First-principles data

[r2SCAN] BeCuPt6 (Fm-3m, #225): enthalpy of formation = -0.2 eV per atom
[PBE] BiHgCs (Cmcm, #63): enthalpy of formation = -0.3 eV per atom
[r2SCAN] PtRhSr (Imma, #74): enthalpy of formation = -0.7 eV per atom
[r²SCAN+rVV10] MoMn2Cl7 (C2, #5): enthalpy of formation = -1.5 eV per atom
[r²SCAN+U+rVV10] CrCo2Br6 (Pnnm, #58): enthalpy of formation = -0.7 eV per atom
[r²SCAN+D4] Si2H3IF4 (R3m, #160): enthalpy of formation = -1.7 eV per atom
[r2SCAN] LuHoS3 (R3, #146): enthalpy of formation = -2.3 eV per atom
[r2SCAN] SrNaRbBr4 (Imma, #74): enthalpy of formation = -2.1 eV per atom
[r2SCAN] V2CN (P6_3/mmc, #194): enthalpy of formation = -0.9 eV per atom
[HSE06] B2O3 (P4_12_12, #92): enthalpy of formation = -2.4 eV per atom [experimental value: B2O3 (phase not stated): formation enthalpy = -306.1 kcal/mol (298 K)]
[HSE06] ZrZnLu2O6 (Cmc2_1, #36): enthalpy of formation = -3.2 eV per atom
[r2SCAN] LiCa2H4 (I4/mmm): enthalpy of formation = -0.5 eV per atom